Calculated properties

With PBEsol, we obtain for a single Ru adatom at a square-microfaceted A step of Ru(0001) whose edge has Mn in every third site (remark: the added element's arrangement is assumed) a distance to the nearest Ru atom (at the step's foot) of 2.45 Å, a Bader charge (at the step's foot) of -0.04 e and a magnitude of its Hirshfeld spin moment (at the step's foot) of 0.00 μB. With rev-vdW-DF2, we obtain for an isolated B adatom on the bare RuAl(110) surface a distance to the nearest Ru atom (at its lowest site) of 1.94 Å, a height above the clean surface's outermost atom (at its lowest site) of 1.20 Å, a Bader charge (at its lowest site) of -0.29 e and a magnitude of its Hirshfeld spin moment (at its lowest site) of 0.00 μB.